Computed values

formula, system, theory, length of the shortest tungsten–nitrogen bond [Å], W-N bond length (max) [Å], z coordinate relative to the highest non-hydrogen atom of the slab without adsorbate [Å]
pristine Cu(111), "W atom (bonded to 4 N) of intact adsorbed W(NtBu)2(NMe2)2, areal coverage of 0.67 per square nanometer", r2SCAN+rVV10, 1.76, 2.06, 2.8